crystal & space group & theory & result \\
\hline
MnCo2GaN & P4/mmm & DFT-r2SCAN & average Bader charge of Mn 0.85 e; average Bader charge of Co 0.29 e; average Bader charge of Ga 0.01 e; average Bader charge of N -1.44 e \\
magnesium cobalt chloride MgCo2Cl6 & C2/m & r²SCAN+U+rVV10 & average Bader charge of Mg 1.74 e; average Bader charge of Co 1.24 e; average Bader charge of Cl -0.70 e \\
Pd5Ga6 intermetallic & Immm & DFT-r2SCAN & average Bader charge of Pd -0.59 e; average Bader charge of Ga 0.49 e \\
Cu2As4S3Cl2 & P2_1/m & r²SCAN+rVV10 & average Bader charge of Cu 0.63 e; average Bader charge of As 0.46 e; average Bader charge of S -0.59 e; average Bader charge of Cl -0.67 e \\
gallium(II) sulfide (GaS) & R-3m & r²SCAN+rVV10 & average Bader charge of Ga 0.88 e; average Bader charge of S -0.88 e \\
zinc palladium gold oxide ZnPd2AuO6 & Cmmm & DFT-r2SCAN & average Bader charge of Zn 1.38 e; average Bader charge of Pd 1.40 e; average Bader charge of Au 1.18 e; average Bader charge of O -0.89 e \\
strontium silver germanide Sr3Ag4Ge4 & Immm & DFT-r2SCAN & average Bader charge of Sr 1.42 e; average Bader charge of Ag -0.45 e; average Bader charge of Ge -0.61 e \\
copper gold selenide Cu8AuSe6 & R-3 & DFT-r2SCAN & average Bader charge of Cu 0.33 e; average Bader charge of Au 0.21 e; average Bader charge of Se -0.48 e \\